Computed values

hexagonal gallium nitride by derived from HSE06, and from the study of doping limits (r2SCAN, against HSE06's band edges) => span between the two doping limits 4.26 eV
Zn3BeS4 (R3m) by r2SCAN, harmonic => lowest optical phonon at Γ (negative if imaginary) by r2SCAN 61 cm⁻¹, highest phonon at Γ without the LO shift by r2SCAN 594 cm⁻¹, lowest phonon among the waves that double the cell (negative if imaginary) by r2SCAN 38 cm⁻¹, most imaginary phonon (negative, or 0 if there is none) by r2SCAN 0 cm⁻¹, top of the phonon spectrum by r2SCAN 621 cm⁻¹, mean phonon frequency by r2SCAN 252 cm⁻¹
Pt11GeS24 (R-3) by rev-vdW-DF2 => volume 18.5 Å³/atom
HfGa (Pbcm), (110) surface by DFT-r2SCAN => work function 4.54 eV
MgAl10O16 (R3m) by r2SCAN+rVV10 => energy of formation -3.32 eV/atom
Al2SbP (P-4m2), (112) surface by r2SCAN+rVV10 => ionization energy 5.32 eV
monocalcium aluminate (P21/m) by derived from HSE06, and from the study of self-trapping (r2SCAN, with the carrier's self-interaction removed), with any spin-orbit correction => calculated band gap, with any spin-orbit shift, less the depth of the self-trapped hole's level 4.59 eV
pyrochlore neodymium stannate, (110) slab by DFT-r2SCAN (remark: 4f levels left out) => ionization energy 5.86 eV
AgIn16Nb15O48 (P1) by r2SCAN+rVV10 => net moment 0.00 μB/atom
ScCuIn2 (Cmcm) by DFT-r2SCAN => shear modulus 41 GPa, Young's modulus 107 GPa
Pu6TaO12 (R-3) by DFT-r2SCAN => energy of formation -3.48 eV/atom
RbBiCl4 (P2/c) by r2SCAN+rVV10 => net moment 0.00 μB/atom
Cs8Hg7MnH8F48 (Cm) by DFT-r2SCAN => volume 16.3 Å³/atom
Cu3Au-type ScIr3, (111) slab by RPBE => adsorption energy of O by RPBE -0.27 eV, adsorption energy of N by RPBE -1.29 eV, adsorption energy of N less that of O by RPBE -1.019 eV
Nb6RhAu (Pm-3), (312) surface by DFT-PBEsol => work function 4.03 eV
Zn8Fe4SbO4(PO4)7 (P1) by r2SCAN+U => energy of formation -2.09 eV/atom